[r2SCAN+SOC] Be2Zn3CdSe2S2Te2 (space group P1): mixing energy relative to Be2Zn3CdSe4Te2 and Be2Zn3CdS4Te2 in the P1 structure = 12.76 meV/atom